First-principles data

crystal  symmetry  functional  remark  result
film of Ba2MgWO6 (110) on InGaP2 (100) [zincblende (110)]  -  r²SCAN+rVV10  -  work of separation 0.740 J/m²; shortest distance across 1.94 Å; interface dipole -1.38 eV
orthorhombic BaTiO3 (010)/CuGaSe2 (110) interface  -  r²SCAN+rVV10 with HSE06 band edges  -  valence offset (film less substrate) -2.95 eV; conduction offset (film less substrate) -0.797 eV
film of Ti2O (0001) on SiO2 (001) (P4_12_12), fit 4  -  r²SCAN+rVV10 with HSE06 band edges  this method failed a lab check: a barrier's change between two metals on one substrate  electron barrier 2.59 eV; hole barrier 4.97 eV
film of Ta3AlC2 (0001) on Al (111)  -  r²SCAN+rVV10  -  work of separation 3.85 J/m²; shortest distance across 2.67 Å; contact potential 0.905 eV
Pnma Ca2GeO4(100) on P21/c La2SiO5(100)  -  r²SCAN+rVV10  -  work of separation 1.14 J/m²; shortest distance across 2.31 Å; interface dipole -0.699 eV
film of NbAs2 (10-1) on Zr3Al3C5 (0001)  -  r²SCAN+rVV10  -  work of separation 2.12 J/m²; shortest distance across 2.49 Å; contact potential 2.20 eV
CaF2 (111)/AgScO2 (0001) interface  -  r²SCAN+rVV10 with HSE06 band edges  -  valence offset (film less substrate) -5.86 eV; conduction offset (film less substrate) 0.114 eV
Si0.78125Ge0.21875/Si0.5Ge0.5 on Si0.84375Ge0.15625(001)  -  HSE06+SOC  -  electron barrier from the first layer into the second 0.116 eV; hole barrier from the first layer into the second -0.289 eV; theoretical first layer's gap 1.03 eV; theoretical second layer's gap 0.858 eV
ε-GaSe (0001)/BaO2 (110) interface, fit 2  -  r²SCAN+rVV10 with HSE06 band edges  -  valence offset (film less substrate) -0.221 eV; conduction offset (film less substrate) -2.30 eV
film of Ag (111) on Ca2Si (011), fit 2  -  r²SCAN+rVV10  this method failed a lab check: work of separation  work of separation 1.38 J/m²
Ca5P3O12F (0001)/rhombohedral MoS2 (0001) interface  -  r²SCAN+rVV10 with HSE06 band edges  -  valence offset (film less substrate) -1.53 eV; conduction offset (film less substrate) 4.60 eV
film of AgAlS2 (101) on cubic SrZrO3 (100)  -  r²SCAN+rVV10  -  work of separation 1.52 J/m²; shortest distance across 1.76 Å; interface dipole 2.44 eV
P-6m2 WN(10-10) on P3121 Te(10-10)  -  r²SCAN+rVV10 with HSE06 band edges  this method failed a lab check: a barrier's change between two metals on one substrate  electron barrier 0.397 eV; hole barrier 0.0145 eV
F-43m BeTe(110) on P4mm BaTiO3(110)  -  r²SCAN+rVV10  -  work of separation 1.48 J/m²; shortest distance across 1.56 Å; interface dipole 1.92 eV
film of cubic GeTe (100) on Cu2CdSiTe4 (001)  -  r²SCAN+rVV10  -  work of separation 0.502 J/m²; shortest distance across 2.54 Å; interface dipole -0.0623 eV
Fm-3m Pt(111) on P-3m1 PdTe2(0001)  -  r²SCAN+rVV10  -  work of separation 2.14 J/m²; shortest distance across 2.53 Å; contact potential 0.913 eV
Si (110)/K2SO4 (100) interface, fit 3  -  r²SCAN+rVV10 with HSE06 band edges  -  valence offset (film less substrate) 2.86 eV; conduction offset (film less substrate) -3.61 eV
AgI (111)B/MoSe2 (0001) interface  -  r²SCAN+rVV10 with HSE06 band edges  -  valence offset (film less substrate) -0.144 eV; conduction offset (film less substrate) 0.731 eV
1L-CH/1L-GaS  -  r²SCAN+rVV10  -  binding energy 12.7 meV/Å²; spacing 2.75 Å; interface dipole -0.0138 eV
ErAuSn (110)/NaBr (110) interface, fit 2  -  r²SCAN+rVV10 with HSE06 band edges  4f levels left out  valence offset (film less substrate) 4.02 eV; conduction offset (film less substrate) -1.29 eV
film of Al (111) on K2S (111)  -  r²SCAN+rVV10 with HSE06 band edges  this method failed a lab check: a barrier's change between two metals on one substrate  electron barrier 2.60 eV; hole barrier 0.759 eV
PrBr3 (10-11)/CaMg2N2 (0001) interface, fit 2  -  r²SCAN+rVV10 with HSE06 band edges  4f levels left out  valence offset (film less substrate) -3.65 eV; conduction offset (film less substrate) -2.64 eV
film of Sn (110) on ZrNi3 (10-11), fit 2  -  r²SCAN+rVV10  -  work of separation 3.34 J/m²; shortest distance across 2.46 Å; contact potential -0.204 eV
film of Pt (110) on LaCuO3 (10-14)  -  r²SCAN+rVV10  -  work of separation 2.44 J/m²; shortest distance across 1.95 Å; contact potential -0.479 eV
film of Nb6C5 (021) on ZnSe (110)  -  r²SCAN+rVV10 with HSE06 band edges  this method failed a lab check: a barrier's change between two metals on one substrate  electron barrier 0.750 eV; hole barrier 1.59 eV
InGaSb2 (100) [zincblende (110)]/CuInSe2 (101) interface  -  r²SCAN+rVV10 with HSE06 band edges  -  valence offset (film less substrate) 0.664 eV; conduction offset (film less substrate) 0.0347 eV
film of Ni3Sn4 (001) on SiC2N4 (100), fit 2  -  r²SCAN+rVV10 with HSE06 band edges  this method failed a lab check: a barrier's change between two metals on one substrate  electron barrier 3.64 eV; hole barrier 1.93 eV
chalcopyrite ZnSiAs2  -  r2SCAN  -  shear modulus 49 GPa; Young's modulus 121 GPa
Sn3Ge  P-4m2, No. 115  r2SCAN  -  volume 32.0 Å³/atom
Cr (110) on a Ti-terminated Ti3AlC2 (0001) (312 MAX type) substrate  -  r²SCAN+rVV10  -  work of separation 4.22 J/m²; spacing 2.44 Å
β-Ga2O3–β-(In0.25Ga0.75)2O3 heterointerface, pseudomorphic on β-AlIn0.5Ga0.5O3(010)  -  a dielectric-dependent hybrid+SOC  -  electron barrier from the first layer into the second -0.440 eV; theoretical first layer's gap 4.93 eV; theoretical second layer's gap 4.45 eV
film of Pd (100) on K2PtCl6 (100), fit 4  -  r²SCAN+rVV10 with HSE06 band edges  this method failed a lab check: a barrier's change between two metals on one substrate  electron barrier 0.958 eV; hole barrier 1.97 eV